Task: estimate the RPBE//rev-vdW-DF2 result for the reaction Ti(N(CH3)2)2(NH3)(Cp)* → Ti(HN(CH3)2)(N(CH3)2)(NH2)(Cp)* on N/Ti-terminated TiN(100) (remark: only an estimate, as no saddle converged; further bonds break past the saddle).
Answer: activation barrier from the adsorbed reactant 1.36 eV

Task: estimate the rev-vdW-DF2 result for the reaction Cu(hfac)(cod)* → Cu(hfac)* + cod* on Al-terminated θ-CuAl2(001) precovered with 15.9 Al per nm² (1.83 nm² cell, cod: 1,5-cyclooctadiene, hfac: hexafluoroacetylacetonate) (remark: this method missed its lab check on clean surfaces' barriers; the surface itself rearranges; the saddle has no imaginary mode on a rigid slab).
Answer: activation barrier from the adsorbed reactant 0.56 eV

Task: estimate the r2SCAN+rVV10//rev-vdW-DF2 result for the [CH$_3$][N]1[Si]2[N]([CH$_3$])[C]12[CH$_3$]* → cyclo[C(CH$_3$)(NCH$_3$)N(CH$_3$)Si]* step at the Co(0001) surface (remark: the same calculation in rev-vdW-DF2 missed its lab check; further bonds break past the saddle; the top lies below the separated reactants or products).
Answer: activation barrier from the adsorbed reactant 0.55 eV

Q: What does r2SCAN+rVV10//rev-vdW-DF2 give for the reaction SiH3N(CH3)2* → N(CH3)2* + SiH3* on Ru/Si-terminated CsCl-type RuSi(110) precovered with 4.1 N(CH3)2 per nm² (A = 0.97 nm²) (remark: the same calculation in rev-vdW-DF2 missed its lab check on clean surfaces' barriers; the surface itself rearranges; the layer rearranges into a higher form than its reference, and a lower one may exist; a pose with a barely broken bond is lower; an adsorbed state may be short-lived; the saddle has no imaginary mode on a rigid slab; further bonds break past the saddle)?
A: The activation barrier from the adsorbed reactant is 1.77 eV.

Task: estimate the optB88-vdW//rev-vdW-DF2 result for the reaction CH2CHCCH* → CHCHCCH* + H* on Mo/Si-terminated tetragonal MoSi2(110) (remark: the same calculation in rev-vdW-DF2 missed its lab check).
Answer: activation barrier from the adsorbed reactant 0.67 eV and energy of the transition state relative to the gas-phase reactant -2.60 eV

Task: estimate the r2SCAN+rVV10//rev-vdW-DF2 result for the reaction Al(CH$_3$)ClF* → Al(CH$_3$)F* + Cl* on Al-terminated D023-ZrAl$_3$(110) (remark: the same calculation in rev-vdW-DF2 missed its lab check).
Answer: activation barrier from the adsorbed reactant 0.18 eV and energy of the transition state relative to the gas-phase reactant -2.00 eV

Q: What does r2SCAN+rVV10//rev-vdW-DF2 give for Ru–ring bond cleavage in Ru(cyclo[CH$_2$CHCHCHCHCH])(C$_6$H$_6$)* yielding Ru(C$_6$H$_6$)* and cyclo[CH$_2$CHCHCHCHCH]* on an Al/Ru-terminated RuAl(110) slab (remark: the same calculation in rev-vdW-DF2 missed its lab check; an adsorbate's ring lies on the surface, and has nearly left its metal; the slab's lower magnetic state isn't used)?
A: The activation barrier from the adsorbed reactant is 0.60 eV.

Task: estimate the rev-vdW-DF2 result for the reaction Co(Me-amd)2* → Co(CH3NC(CH3)NCH2)(Me-amd)* + H* on Co/Si-terminated CoSi(100) precovered with 10.2 H per nm² (1.56 nm² cell, Me-amd: N,N'-dimethylacetamidinate) (remark: this method missed its lab check on clean surfaces' barriers; the barrier may be far too high, as the path may not begin at the reactant's lowest pose).
Answer: activation barrier from the adsorbed reactant 1.88 eV

Q: What does RPBE//rev-vdW-DF2 give for Rh(CH$_2$CHCH$_2$)(CO)$_2$* → Rh(CH$_2$CCH$_2$)(CO)$_2$* + H* on the Si-terminated MnP-type RhSi(011) surface (b < a < c setting) with 12.6 Si nm⁻² preadsorbed (A = 1.58 nm²) (remark: an adsorbed state may be short-lived; the barrier may be too high, as the path starts above the reactants' lowest state; the search may have missed a lower arrangement of the layer)?
A: The activation barrier from the adsorbed reactant is 2.12 eV.

Q: What does optB88-vdW//rev-vdW-DF2 give for the reaction Ta((CH3)3CN)(N(CH3)2)2(NH2)* → Ta((CH3)3CN)(N(CH3)2)2(NH)* + H* on N-terminated ε-TaN(10-11) (remark: the same calculation in rev-vdW-DF2 missed its lab check)?
A: The activation barrier from the adsorbed reactant is 1.12 eV.

Task: estimate the optB88-vdW//rev-vdW-DF2 result for the reaction HCHO* → HCO* + H* on Al/Cu-terminated η2-CuAl(001) (axes b < c < a) (remark: the same calculation in rev-vdW-DF2 missed its lab check).
Answer: activation barrier from the adsorbed reactant 0.83 eV and energy of the transition state relative to the gas-phase reactant -1.48 eV

Task: estimate the r2SCAN+rVV10//rev-vdW-DF2 result for the reaction Si2H6* → 2 SiH3* on Ni/Si-terminated NiSi(010) (axes b < a < c) (remark: the same calculation in rev-vdW-DF2 missed its lab check; an adsorbate has partly split).
Answer: activation barrier from the adsorbed reactant 0.41 eV

Task: estimate the rev-vdW-DF2 result for the reaction AlH3(N(CH3)3)* → AlH2(N(CH3)3)* + H* on Al/Co-terminated CoAl(110) precovered with 3.3 PF3 per nm² (0.91 nm² cell) (remark: this method missed its lab check on clean surfaces' barriers).
Answer: activation barrier from the adsorbed reactant 0.03 eV, energy of the transition state relative to the gas-phase reactant -3.41 eV and energy of the transition state less that on the clean surface, both relative to the gas 0.00 eV

Task: estimate the r2SCAN+rVV10//rev-vdW-DF2 result for the bond-breaking step that turns adsorbed HfHCl$_2$ into adsorbed HfCl$_2$ plus hydrogen adatom on Hf/N-terminated HfN(100) (remark: the same calculation in rev-vdW-DF2 missed its lab check).
Answer: activation barrier from the adsorbed reactant 0.77 eV

Task: estimate the RPBE//rev-vdW-DF2 result for the bond scission step CHC* → C2* + H* on the Al/Rh-terminated (110) facet of RhAl decorated with Al adatoms at 15.8 nm⁻² (A = 1.01 nm²) (remark: the surface itself rearranges; an adsorbed state may be short-lived).
Answer: activation barrier from the adsorbed reactant 1.61 eV

Task: estimate the optB88-vdW//rev-vdW-DF2 result for the reaction Si2Cl6* → 2 SiCl3* on Si-terminated C54-TiSi2(111) precovered with 1.7 C6H6 per nm² (1.82 nm² cell) (remark: the same calculation in rev-vdW-DF2 missed its lab check on clean surfaces' barriers; only an estimate, as no saddle converged).
Answer: activation barrier from the adsorbed reactant 0.58 eV and energy of the transition state relative to the gas-phase reactant -0.41 eV

Q: What does r2SCAN+rVV10//rev-vdW-DF2 give for the reaction HCOOH* → HCOO* + H* on Mo(321) precovered with 2.4 (Cp) per nm² (1.67 nm² cell) (remark: the same calculation in rev-vdW-DF2 missed its lab check on clean surfaces' barriers; the layer has a lower arrangement that the search missed)?
A: The activation barrier from the adsorbed reactant is 0.27 eV and the reverse activation barrier from the separately adsorbed products is 1.70 eV.

Task: estimate the optB88-vdW//rev-vdW-DF2 result for WO(C$_2$H$_4$)Cl$_3$* → WOCl$_3$* + C$_2$H$_4$* on W(110) (remark: the same calculation in rev-vdW-DF2 missed its lab check; only an estimate, as no saddle converged).
Answer: activation barrier from the adsorbed reactant 0.89 eV

Q: What does RPBE//rev-vdW-DF2 give for the reaction SiH3CH3* → SiH2CH3* + H* on Si-terminated PtSi(011) (axes b < a < c) precovered with 4.4 PF3 per nm² (A = 1.58 nm²) (remark: the layer rearranges into a lower form than its reference; the layer has a lower arrangement that the search missed; counts from the reactant's rearranged layer; the search may have missed a lower arrangement of the layer; the reactant is unbound in this method, so this means little)?
A: The activation barrier from the adsorbed reactant is 1.05 eV.

Task: estimate the r2SCAN+rVV10//rev-vdW-DF2 result for the reaction RhCp(CO)2* → Rh(CO)2* + (Cp)* on Rh(211) precovered with 1.7 (Cp) per nm² (A = 1.78 nm²) (remark: the same calculation in rev-vdW-DF2 missed its lab check on clean surfaces' barriers; the layer rearranges into a higher form than its reference, and a lower one may exist; an adsorbate's ring lies on the surface, and has nearly left its metal; the search may have missed a lower arrangement of the layer; the slab's lower magnetic state isn't used).
Answer: activation barrier from the adsorbed reactant 0.49 eV

Q: What does optB88-vdW//rev-vdW-DF2 give for the reaction Si2H6* → 2 SiH3* on Si-terminated HfSi(210) (axes b < c < a) (remark: the same calculation in rev-vdW-DF2 missed its lab check; an adsorbate has partly split)?
A: The activation barrier from the adsorbed reactant is 0.57 eV.

Q: What does r2SCAN+rVV10//rev-vdW-DF2 give for the reaction Ru(Me-amd)2* → Ru(CH3NC(CH3)NCH2)(Me-amd)* + H* on Ru(10-15) (Me-amd: N,N'-dimethylacetamidinate) (remark: the same calculation in rev-vdW-DF2 missed its lab check; the barrier may be far too high, as the path may not begin at the reactant's lowest pose)?
A: The activation barrier from the adsorbed reactant is 0.62 eV.

Task: estimate the optB88-vdW//rev-vdW-DF2 result for the SiHCl$_3$* → SiCl$_3$* + H* step on Si-terminated t-WSi$_2$(112) at a CH$_3$ precoverage of 4.8 nm⁻² (A = 1.24 nm²) (remark: the same calculation in rev-vdW-DF2 missed its lab check on clean surfaces' barriers; the layer rearranges into a higher form than its reference, and a lower one may exist).
Answer: activation barrier from the adsorbed reactant 1.52 eV and energy of the transition state relative to the gas-phase reactant 1.14 eV

Task: estimate the RPBE//rev-vdW-DF2 result for the reaction AlH3(N(CH3)3)* → AlH2(N(CH3)3)* + H* on Al-terminated Al3Ti(110) precovered with 15.0 F per nm² (A = 1.4 nm²) (remark: the surface itself rearranges; the layer rearranges into a lower form than its reference; an adsorbed state may be short-lived; it may split as it lands; the layer has a lower arrangement that the search missed; the barrier may be far too high, as the path may not begin at the reactant's lowest pose; counts from the reactant's rearranged layer; the top may be too high, as its layer is in a higher form than the reactant's; may include a further rebuilding of the surface).
Answer: activation barrier from the adsorbed reactant 1.52 eV